Calculated properties

## IrKTe2 [P-3m1, trigonal]
HSE06 results
E_form: -0.71 eV per atom

## ordered Ba0.5Sr0.5Mg2Cu2 [Cmmm, orthorhombic]
r2SCAN results
electronic DOS in a window of about ±0.4 eV centered on the Fermi energy: 0.536 states/eV per atom
max. Γ phonon freq. (computed cell): 251.3 cm^-1
ΔH_mix relative to BaMg2Cu2 (I4/mmm) and SrMg2Cu2 (I4/mmm): 4.023 meV per atom

## 3R-WSe2 [R3m]
optB88-vdW results
calculated bandgap energy: 1.04 eV
measured: WSe2 (P63/mmc): band gap 1.2 eV (n-type)

## ordered ZnS0.8Te0.2 [R3m, rhombohedral], at a pressure of 1.5 GPa
SevenNet-0+D3(BJ) (machine-learned potential) results
wavenumber of the lowest-lying optical phonon at the Brillouin zone centre (negative if imaginary): 24.77 cm^-1

## IrMnTiHf [P4mm, tetragonal]
r2SCAN results
calculated bandgap energy: 0.00 eV

## Ni8ReCr [P4/m, tetragonal]
LDA results
E_form: -0.06 eV per atom

## ordered Cs3TeSe0.5S0.5 [P3, trigonal]
PBEsol results
bulk modulus K: 14 GPa

## IrLiSe2 [P-3m1, trigonal]
PBEsol results
effective mass of electrons: 0.29 m0